HCl/GaN(0001) with NH<sub>2</sub> and NH<sub>3</sub> on the top-layer Ga atoms in a 3:1 ratio, associative (non-dissociative) adsorption at 0.95 nm⁻² / r2SCAN+rVV10 (remark: the slab has an unscreened polarization field; at best metastable, as a reacted form is lower in r2SCAN+rVV10) / surface distortion energy 0.00 eV / energy cost of distorting the adsorbate from its free geometry to its adsorbed geometry 0.00 eV / adsorbate-slab interaction energy, excluding deformation energies -0.16 eV / nonlocal vdW term of the adsorption energy -0.09 eV / ZPE change on adsorption 0.03 eV / highest harmonic wavenumber of the adsorbate 2933 cm-1
O<sub>3</sub> on unpassivated, bare Ir(111), associative (non-dissociative) adsorption at 0.98 nm⁻² / r2SCAN+rVV10 (remark: at best metastable, as a reacted form is lower in r2SCAN+rVV10) / surface distortion energy 0.15 eV / energy cost of distorting the adsorbate from its free geometry to its adsorbed geometry 1.47 eV / adsorbate-slab interaction energy, excluding deformation energies -4.53 eV / nonlocal vdW term of the adsorption energy -0.29 eV / ZPE change on adsorption 0.01 eV / highest harmonic wavenumber of the adsorbate 723 cm-1
ZnEt2 adsorbed on fluorinated β-Ga2O3(010), with 2.9 terminal F and 8.7 bridging F per nm², associative (non-dissociative) adsorption at 0.73 nm⁻² / r2SCAN+rVV10 (remark: the surface is metastable, as it has a lower form; at best metastable, as a reacted form is lower in r2SCAN+rVV10; a bond of the surface opens) / surface distortion energy 1.50 eV / energy cost of distorting the adsorbate from its free geometry to its adsorbed geometry 1.51 eV / adsorbate-slab interaction energy, excluding deformation energies -4.62 eV / nonlocal vdW term of the adsorption energy -0.54 eV
RuO<sub>4</sub> adsorbate on a hydroxylated Y<sub>2</sub>O<sub>3</sub>(111) surface (bixbyite structure) with a bridging OH coverage of 3.1 per nm², associative (non-dissociative) adsorption at 0.52 nm⁻² / r2SCAN+rVV10 (remark: the gap nearly closes, so it's sensitive to the cell and method) / surface distortion energy 0.39 eV / energy cost of distorting the adsorbate from its free geometry to its adsorbed geometry 1.14 eV / adsorbate-slab interaction energy, excluding deformation energies -3.13 eV / nonlocal vdW term of the adsorption energy -0.37 eV / ZPE change on adsorption 0.01 eV / highest harmonic wavenumber of the adsorbate 902 cm-1
AlMeCl2 adsorbed on Si(100)-(2×1), with one OH and one H on each dimer, and every OH on the same side of the row, associative (non-dissociative) adsorption at 0.85 nm⁻² / r2SCAN+rVV10 / surface distortion energy 0.32 eV / energy cost of distorting the adsorbate from its free geometry to its adsorbed geometry 0.43 eV / adsorbate-slab interaction energy, excluding deformation energies -2.57 eV / nonlocal vdW term of the adsorption energy -0.33 eV
Ta(NtBu)(NEt2)3 adsorbed on amorphous InGaZnO4 with 6.9 OH per nm², coverage 0.43 per nm², intact / r2SCAN+rVV10 (remark: one small patch, and a learned potential made the glass; the surface is metastable, as it has a lower form; a bond of the surface opens) / surface distortion energy 1.95 eV / energy cost of distorting the adsorbate from its free geometry to its adsorbed geometry 2.36 eV / adsorbate-slab interaction energy, excluding deformation energies -6.00 eV / nonlocal vdW term of the adsorption energy -1.11 eV
acetic acid adsorbed on bare θ-TaN(0001), ending in Ta, coverage 1.12 per nm², intact / r2SCAN+rVV10 (remark: the surface is metastable, as it has a lower form; at best metastable, as a reacted form is lower in r2SCAN+rVV10) / surface distortion energy 0.16 eV / energy cost of distorting the adsorbate from its free geometry to its adsorbed geometry 4.53 eV / adsorbate-slab interaction energy, excluding deformation energies -7.54 eV / nonlocal vdW term of the adsorption energy -0.42 eV
SiH2(NHtBu)2 adsorbed on TiN(111), with a full layer of NH in the places of the next N, associative (non-dissociative) adsorption at 0.68 nm⁻² / r2SCAN+rVV10 (remark: an idealized termination) / surface distortion energy 0.04 eV / energy cost of distorting the adsorbate from its free geometry to its adsorbed geometry 0.09 eV / adsorbate-slab interaction energy, excluding deformation energies -0.99 eV / nonlocal vdW term of the adsorption energy -0.68 eV
CoCp(CO)2 adsorbed on bare NiAl(110), coverage 1.08 per nm², intact / r2SCAN+rVV10 / surface distortion energy 0.53 eV / energy cost of distorting the adsorbate from its free geometry to its adsorbed geometry 2.32 eV / adsorbate-slab interaction energy, excluding deformation energies -4.66 eV / nonlocal vdW term of the adsorption energy -0.66 eV
BCl<sub>3</sub> on α-cristobalite SiO<sub>2</sub>(101) with 2.4 trimethylsiloxy and 2.4 OH groups per nm², associative (non-dissociative) adsorption at 0.61 nm⁻² / r2SCAN+rVV10 (remark: distant slab atoms move, so it may depend on the cell's size; one of several forms of this termination; at best metastable, as a reacted form is lower in r2SCAN+rVV10) / surface distortion energy 0.52 eV / energy cost of distorting the adsorbate from its free geometry to its adsorbed geometry 1.03 eV / adsorbate-slab interaction energy, excluding deformation energies -2.08 eV / nonlocal vdW term of the adsorption energy -0.48 eV / ZPE change on adsorption 0.03 eV / highest harmonic wavenumber of the adsorbate 788 cm-1
O2 adsorbed on fluorinated bixbyite In2O3(111), with 3.4 bridging F per nm², coverage 0.56 per nm², intact / r2SCAN+rVV10 / surface distortion energy 0.00 eV / energy cost of distorting the adsorbate from its free geometry to its adsorbed geometry 0.00 eV / adsorbate-slab interaction energy, excluding deformation energies -0.25 eV / nonlocal vdW term of the adsorption energy -0.13 eV / ZPE change on adsorption 0.02 eV / highest harmonic wavenumber of the adsorbate 1601 cm-1
acetic acid adsorbed on fluorinated monoclinic HfO2(001), with 7.6 bridging F per nm², coverage 0.95 per nm², intact / r2SCAN+rVV10 (remark: one of several forms of this termination; the surface is metastable, as it has a lower form) / surface distortion energy 0.36 eV / energy cost of distorting the adsorbate from its free geometry to its adsorbed geometry 0.32 eV / adsorbate-slab interaction energy, excluding deformation energies -2.39 eV / nonlocal vdW term of the adsorption energy -0.26 eV
CoCp2 adsorbed on amorphous Si3N4 with 4.3 NH2 and 4.3 NH per nm², coverage 0.86 per nm², intact / r2SCAN+rVV10 (remark: one small patch, and a learned potential made the glass; the surface is metastable, as it has a lower form) / surface distortion energy 0.02 eV / energy cost of distorting the adsorbate from its free geometry to its adsorbed geometry 0.01 eV / adsorbate-slab interaction energy, excluding deformation energies -0.75 eV / nonlocal vdW term of the adsorption energy -0.45 eV
Ta(OEt)5 adsorbed on bare Cu(111), associative (non-dissociative) adsorption at 0.67 nm⁻² / r2SCAN+rVV10 / surface distortion energy 0.11 eV / energy cost of distorting the adsorbate from its free geometry to its adsorbed geometry 1.11 eV / adsorbate-slab interaction energy, excluding deformation energies -3.03 eV / nonlocal vdW term of the adsorption energy -1.18 eV
HF on unpassivated, bare W(110), associative (non-dissociative) adsorption at 0.88 nm⁻² / r2SCAN+rVV10 (remark: at best metastable, as a reacted form is lower in r2SCAN+rVV10) / surface distortion energy 0.03 eV / energy cost of distorting the adsorbate from its free geometry to its adsorbed geometry 0.04 eV / adsorbate-slab interaction energy, excluding deformation energies -0.48 eV / nonlocal vdW term of the adsorption energy -0.11 eV / ZPE change on adsorption 0.02 eV / highest harmonic wavenumber of the adsorbate 3318 cm-1
Mo(C<sub>6</sub>H<sub>6</sub>)<sub>2</sub>/a-Si<sub>2</sub>N<sub>2</sub>O (surface groups per nm²: 1.7 NH<sub>2</sub>, 3.4 OH, 3.4 NH), associative (non-dissociative) adsorption at 0.85 nm⁻² / r2SCAN+rVV10 (remark: one small patch, and a learned potential made the glass; the surface is metastable, as it has a lower form) / surface distortion energy 0.16 eV / energy cost of distorting the adsorbate from its free geometry to its adsorbed geometry 0.04 eV / adsorbate-slab interaction energy, excluding deformation energies -1.02 eV / nonlocal vdW term of the adsorption energy -0.56 eV
HCl adsorbed on graphite(0001), associative (non-dissociative) adsorption at 0.77 nm⁻² / r2SCAN+rVV10 / surface distortion energy 0.00 eV / energy cost of distorting the adsorbate from its free geometry to its adsorbed geometry 0.00 eV / adsorbate-slab interaction energy, excluding deformation energies -0.18 eV / nonlocal vdW term of the adsorption energy -0.10 eV / ZPE change on adsorption 0.02 eV / highest harmonic wavenumber of the adsorbate 2877 cm-1
Zr(NMe2)4 adsorbed on bare NiSi(010), in the setting Pnma, whose b is the shortest axis, associative (non-dissociative) adsorption at 0.44 nm⁻² / r2SCAN+rVV10 (remark: partly dissociated, with a bond stretched by over 18%; the thin slab distorts; the surface is metastable, as it has a lower form) / surface distortion energy 0.25 eV / energy cost of distorting the adsorbate from its free geometry to its adsorbed geometry 3.29 eV / adsorbate-slab interaction energy, excluding deformation energies -7.42 eV / nonlocal vdW term of the adsorption energy -1.15 eV
GaEt3 adsorbed on Si0.5Ge0.5(100)-(2×1), with one Cl on each dimer atom, coverage 0.82 per nm², intact / r2SCAN+rVV10 (remark: one random arrangement of the alloy; at best metastable, as a reacted form is lower in r2SCAN+rVV10) / surface distortion energy 0.02 eV / energy cost of distorting the adsorbate from its free geometry to its adsorbed geometry 0.04 eV / adsorbate-slab interaction energy, excluding deformation energies -0.62 eV / nonlocal vdW term of the adsorption energy -0.39 eV
H<sub>2</sub>Se on amorphous Al<sub>2</sub>O<sub>3</sub> with 7.2 OH/nm², associative (non-dissociative) adsorption at 0.90 nm⁻² / r2SCAN+rVV10 (remark: one small patch, and a learned potential made the glass; the surface is metastable, as it has a lower form) / surface distortion energy 0.04 eV / energy cost of distorting the adsorbate from its free geometry to its adsorbed geometry 0.02 eV / adsorbate-slab interaction energy, excluding deformation energies -0.64 eV / nonlocal vdW term of the adsorption energy -0.13 eV / ZPE change on adsorption 0.06 eV / highest harmonic wavenumber of the adsorbate 2247 cm-1
EtCOOH adsorbed on hydroxylated monoclinic ZrO2(-111), with 4.5 bridging OH per nm², associative (non-dissociative) adsorption at 0.75 nm⁻² / r2SCAN+rVV10 (remark: at best metastable, as a reacted form is lower in r2SCAN+rVV10; a bond of the surface opens) / surface distortion energy 0.60 eV / energy cost of distorting the adsorbate from its free geometry to its adsorbed geometry 0.60 eV / adsorbate-slab interaction energy, excluding deformation energies -2.74 eV / nonlocal vdW term of the adsorption energy -0.30 eV
tBuNH2 adsorbed on Ru(0001), with a full layer of H in fcc hollows, associative (non-dissociative) adsorption at 0.99 nm⁻² / r2SCAN+rVV10 / surface distortion energy 0.17 eV / energy cost of distorting the adsorbate from its free geometry to its adsorbed geometry 0.04 eV / adsorbate-slab interaction energy, excluding deformation energies -0.80 eV / nonlocal vdW term of the adsorption energy -0.43 eV
otherwise clean buckled-dimer Ge(100)-p(2×2) slab with adsorbed atomic H, 0.78 adsorbates per nm² / r2SCAN+rVV10 / surface distortion energy 0.63 eV / adsorbate-slab interaction energy, excluding deformation energies -3.40 eV / nonlocal vdW term of the adsorption energy -0.02 eV / ZPE change on adsorption 0.19 eV / highest harmonic wavenumber of the adsorbate 2030 cm-1
CHF3 adsorbed on a free monolayer of WSe2, coverage 0.66 per nm², intact / r2SCAN+rVV10 / surface distortion energy 0.00 eV / energy cost of distorting the adsorbate from its free geometry to its adsorbed geometry 0.00 eV / adsorbate-slab interaction energy, excluding deformation energies -0.19 eV / nonlocal vdW term of the adsorption energy -0.14 eV / ZPE change on adsorption 0.01 eV / highest harmonic wavenumber of the adsorbate 3093 cm-1